DFT results

r2SCAN on HSE06 geometries run on β-N4Si3, Hf_Si, charge -1, spin 1/2, about Cs symmetry, nucleus: N with 3 Si at 1.72 to 1.76 Å, 3.19 Å from the atom with the most spin finished: ¹⁴N quadrupole coupling constant e²qQ/h = -1.99 MHz, Voronoi atomic spin population ρ = 0.066 electrons
r2SCAN on HSE06 geometries run on wurtzite AlN [P63mc], Cl on N's site, charge +1, spin 1/2, about Cs symmetry, nucleus: N with 4 Al at 1.85 to 1.90 Å, 3.21 Å from the atom with the most spin finished: ¹⁴N quadrupole coupling constant e²qQ/h = -0.23 MHz, Voronoi atomic spin population ρ = 0.063 electrons
PBEsol on HSE06 geometries run on wurtzite GaN [P63mc], Fe on Ga's site next to a vacancy of Ga, charge -2, spin 3, about C1 symmetry, nucleus: N with 1 Fe at 1.84 Å and 2 Ga at 1.86 to 1.87 Å, 1.84 Å from the atom with the most spin (remark: not a gapped ground state in this method; the sign means little, as η is near 1) finished: ¹⁴N quadrupole coupling constant e²qQ/h = 1.17 MHz